Computed values

| crystal | case | theory | remark | result |
|---|---|---|---|---|
| bare Ru(0001) | Cl atom (bonded to Al, and to Ru of the surface; one of 2 alike) of intact adsorbed AlMeCl2, coverage 0.99 per nm² | r2SCAN ΔSCF on r2SCAN+rVV10 geometries | not checked against measurements; at best metastable, as a reacted form is lower | core-level Cl 2p3/2 binding-energy shift (relative to Cl bonded to Al in gaseous AlMeCl2, after adding the adsorbate-free surface's work function) -2.20 eV; initial-state part of the Cl 2p3/2 shift (relative to Cl bonded to Al in gaseous AlMeCl2, after adding the adsorbate-free surface's work function) 0.86 eV; final-state (screening) part of the Cl 2p3/2 shift (relative to Cl bonded to Al in gaseous AlMeCl2, after adding the adsorbate-free surface's work function) -3.06 eV |
| an extra Br atom in amorphous TaN | mean over cells, at the most stable site | r2SCAN meta-GGA | a most stable site has a host atom moved to another place, and a lower one may have been missed; a learned potential made the glass | distance from Br to the nearest host atom 2.62 Å; Br coordination number 8 |
| aminated monoclinic HfO2(001), with 3.8 bridging NH2 and 3.8 bridging OH per nm², then modified (added HCl: 1.9 per nm²) | recoil ejection of HfCl from the surface, kick along the outward normal to the group HfCl as a whole with ligands that it shared with its neighbours, which has 6 Hf-O and 1 Cl-Hf bonds to the surface and whose Hf lies 3.18 Å below the highest atom, 1.06 nm² cell at 0 K, one trajectory after a recoil of 25.11 eV | r2SCAN molecular dynamics | may be off, as the trajectory didn't conserve energy well | potential energy gained by the system at time 104.8 fs 14.26 eV; potential energy gained by the system at time 133.3 fs 15.50 eV; potential energy gained by the system at time 167.43 fs 15.39 eV; potential energy gained by the system at time 204.72 fs 17.15 eV; potential energy gained by the system at time 255.43 fs 17.55 eV; potential energy gained by the system at time 309.36 fs 16.55 eV |
| splitting of surface-bound CH3C(CH2)NC(CH2)NCH(CH2)CH2 into surface-bound CH2CH(CH2)NC(CH2)NC(CH2)CH2 and one hydrogen adatom on the nickel/silicon-terminated (010) face of NiSi (b the shortest axis, c the longest) | - | optB88-vdW//rev-vdW-DF2 | not checked against measurements | ΔEr (each adsorbed species calculated separately) -0.14 eV |